Calculated properties

Compound	System	Method	Remark	Result
bcc W(110) / D513 Ni2Al3(11-20) junction	listed from the bottom up, matched at 9:2 surface cells, strained by up to 1.6%, each crystal's close-packed rows turned from the last one's by 12°	PBEsol + Landauer transport	the same calculation in r2SCAN missed its lab check on sharp joins of pure metals; an idealized interface	specific resistance 2.82 fΩ m²; mean electron reflection probability (incident from the lower W) 72.3 %; mean electron reflection probability (incident from the upper Ni2Al3) 60.8 %; Landauer conductance per area 0.2359 ×10¹⁵ S/m²
substitutional Al on the Ir site at the 52.2° Σ75 (3 -4 0)/(2 -11 10) asymmetric grain boundary in CsCl-type IrAl	lowest arrangement found, 2.98 antisite atoms per nm²	PBEsol+SOC + Landauer transport	the same calculation in r2SCAN missed its lab check on pure metals' clean boundaries; a lower structure may exist; may not be converged	specific resistance 9.42 fΩ m²; mean electron reflection probability (incident from the (3 -4 0) grain) 74.1 %; mean electron reflection probability (incident from the (2 -11 10) grain) 74.4 %; Landauer conductance per area 0.07883 ×10¹⁵ S/m²
Σ93 (825)[11-2] symmetric tilt grain boundary in fcc Al	-	PBEsol + Landauer transport	the same calculation in r2SCAN missed its lab check	specific resistance 0.320 fΩ m²; mean electron reflection probability 32.1 %; Landauer conductance per area 1.005 ×10¹⁵ S/m²
the fcc Cu(111) / D022 Al3Ta(112) junction	listed from the bottom up, matched at 15:3 surface cells, strained by up to 2.4%, each crystal's close-packed rows turned from the last one's by 11°	r2SCAN + Landauer transport	this method missed its lab check on sharp joins of pure metals; an idealized interface; sensitive to the cell, as the crystal has few channels	specific resistance 6.24 fΩ m²; mean electron reflection probability (incident from the lower Cu) 91.5 %; mean electron reflection probability (incident from the upper Al3Ta) 27.9 %; Landauer conductance per area 0.09557 ×10¹⁵ S/m²
metal/barrier/metal stack of fcc Cu(111), 2 atomic planes of NaCl-structure TiN(001), and fcc Cu(111)	listed from the bottom up, matched at 5:3:5 surface cells, strained by up to 2.3%, each crystal's close-packed rows turned from the last one's by 14° then 14°, the two leads aligned	PBEsol + Landauer transport	the same calculation in r2SCAN missed its lab check on sharp joins of pure metals; an idealized interface	specific resistance 1.24 fΩ m²; mean electron reflection probability 58.0 %; Landauer conductance per area 0.4690 ×10¹⁵ S/m²
78.6°/[110] asymmetric tilt boundary joining the (0 0 1) plane of one grain to the (-7 7 2) plane of the other in CsCl-type NiAl	-	LAK + Landauer transport	the same calculation in r2SCAN missed its lab check on pure metals' clean boundaries	specific resistance 0.791 fΩ m²; mean electron reflection probability (incident from the (0 0 1) grain) 42.4 %; mean electron reflection probability (incident from the (-7 7 2) grain) 46.2 %; Landauer conductance per area 0.5602 ×10¹⁵ S/m²
fcc Ir(111)/hcp Ti(0001)/fcc Ir(111) heterostructure with an Ti thickness of 4 atomic planes	listed from the bottom up, matched at 16:13:16 surface cells, strained by up to 1.8%, each crystal's close-packed rows turned from the last one's by 14° then 14°, the two leads twinned	r2SCAN + Landauer transport	this method missed its lab check on sharp joins of pure metals; an idealized interface	specific resistance 2.48 fΩ m²; mean electron reflection probability 82.5 %; Landauer conductance per area 0.3322 ×10¹⁵ S/m²
(32-53) twinning boundary in Ru (hcp)	-	r2SCAN + Landauer transport	this method missed its lab check	specific resistance 0.669 fΩ m²; mean electron reflection probability 51.5 %; Landauer conductance per area 0.7708 ×10¹⁵ S/m²
Σ19 (532)[-111] symmetric tilt grain boundary in fcc Ir	-	LAK + Landauer transport	the same calculation in r2SCAN missed its lab check	specific resistance 0.681 fΩ m²; mean electron reflection probability 57.2 %; Landauer conductance per area 0.8410 ×10¹⁵ S/m²
the asymmetric 33.3° tilt grain boundary about [111], (-1 7 -6)/(-2 3 -1) in fcc Cu	-	r2SCAN + Landauer transport	this method missed its lab check	specific resistance 0.255 fΩ m²; mean electron reflection probability (incident from the (-1 7 -6) grain) 23.5 %; mean electron reflection probability (incident from the (-2 3 -1) grain) 22.2 %; Landauer conductance per area 0.8942 ×10¹⁵ S/m²
Ru-on-Al substitutional defect at a CsCl-type RuAl asymmetric grain boundary (Σ27, 35.4°, (1 -4 1)/(-11 -4 5))	lowest arrangement found, 1.77 antisite atoms per nm²	LAK + Landauer transport	the same calculation in r2SCAN missed its lab check on pure metals' clean boundaries; without spin, though a magnetic state lies lower	specific resistance 2.01 fΩ m²; mean electron reflection probability (incident from the (1 -4 1) grain) 72.2 %; mean electron reflection probability (incident from the (-11 -4 5) grain) 73.2 %; Landauer conductance per area 0.3619 ×10¹⁵ S/m²
Σ5 (310)[001] symmetric tilt grain boundary in fluorite NiSi2	-	LAK + Landauer transport	the same calculation in r2SCAN missed its lab check on pure metals' clean boundaries	specific resistance 4.40 fΩ m²; mean electron reflection probability 69.0 %; Landauer conductance per area 0.1570 ×10¹⁵ S/m²
W2N (fcc metal with ordered N in half of its octahedral holes)(001) / fcc Cu(111) junction	listed from the bottom up, matched at 3:10 surface cells, strained by up to 1.1%, each crystal's close-packed rows turned from the last one's by 14°	LAK + Landauer transport	the same calculation in r2SCAN missed its lab check on sharp joins of pure metals; an idealized interface; may not be converged	specific resistance 2.95 fΩ m²; mean electron reflection probability (incident from the lower W2N) 66.0 %; mean electron reflection probability (incident from the upper Cu) 78.2 %; Landauer conductance per area 0.2439 ×10¹⁵ S/m²
Σ33 (225)[1-10] symmetric tilt grain boundary in bcc Ta	-	r2SCAN + Landauer transport	this method missed its lab check; may depend on the cell's size	specific resistance 0.692 fΩ m²; mean electron reflection probability 54.5 %; Landauer conductance per area 0.7886 ×10¹⁵ S/m²
the Σ13 (320)[001] symmetric tilt grain boundary in rock-salt TaC	-	PBEsol + Landauer transport	the same calculation in r2SCAN missed its lab check on pure metals' clean boundaries	specific resistance 1.36 fΩ m²; mean electron reflection probability 59.1 %; Landauer conductance per area 0.4348 ×10¹⁵ S/m²
C54 TiSi2(001) / about 5 Å of melt-quenched TiN / C54 TiSi2(001) junction	the lowest in energy of 3 small samples, listed from the bottom up, close-packed rows parallel, with a the shortest axis and c the longest	LAK + Landauer transport	the same calculation in r2SCAN missed its lab check on sharp joins of pure metals; a learned potential made the glass; the film has reacted with the leads	specific resistance 4.25 fΩ m²; mean electron reflection probability 69.7 %; Landauer conductance per area 0.1639 ×10¹⁵ S/m²